Computed values

- ZrTa2WC4 (R3m): MACE-MPA-0 (machine-learned potential) bulk modulus 354 GPa
- Rh3Co3Ru2 (P2/m): SevenNet-0 (machine-learned potential) bulk modulus 244 GPa
- TiAuAl (Cmcm): PBEsol bulk modulus 145 GPa
- KCN6O2 (P-1): PBEsol bulk modulus 16 GPa